Calculated properties

- In8GaSn2 intermetallic [Immm, No. 71]: r2SCAN average partial charge on indium by Bader partitioning 0.07 e, average partial charge on gallium by Bader partitioning -0.12 e, average partial charge on tin by Bader partitioning -0.23 e
- SrY2Te4 (strontium yttrium telluride) [P2/m, No. 10]: r2SCAN+rVV10 second-order elastic constant C44 23.0 GPa, second-order elastic constant C55 27.1 GPa, second-order elastic constant C66 25.3 GPa, second-order elastic constant C15 -12.9 GPa, second-order elastic constant C25 8.9 GPa, second-order elastic constant C35 -2.0 GPa
- MnIn2GeO6 [R3, No. 146]: r2SCAN+U electron effective mass in the ab plane 0.25 m_e, conduction-band effective mass along c 0.26 m_e
- Cu(PF6)F [Imma, No. 74]: r2SCAN+U energy above hull (E_hull) 13 meV per atom, crystal density 3.25 g/cm³
- Hg4PaI5 (mercury protactinium iodide) [I4/m, No. 87]: r2SCAN+rVV10 electron occupation of the 5d subshell per mercury atom 10, mean energy of the filled mercury 5d states measured from the valence band edge -4.94 eV, electron occupation of the 6d subshell per protactinium atom 2.8, electron occupation of the 5f subshell per protactinium atom 1.7, mean energy of the filled protactinium 5f states measured from the valence band edge -1.77 eV, electron occupation of the 5p subshell per iodine atom 5.1
- Ti2VNi9 intermetallic [P4/mmm, No. 123]: r2SCAN average volume per atom 11.3 Å³/atom
- CsPbCl5 (cesium lead chloride) [Immm, No. 71]: r2SCAN+rVV10 CBM effective mass 1.20 m_e
- La3Ir2Sn4 [C2/m]: r2SCAN bare intraband plasma frequency ħω_p 2.58 eV, lowest bare plasma energy over all polarisations 1.86 eV, ħω of the lowest plasmon 13.50 eV, solar absorptance at zero transmittance 50 %, luminous transmittance T_lum for a 10 nm thin film 28 %, hyperbolic bandwidth 0.00 eV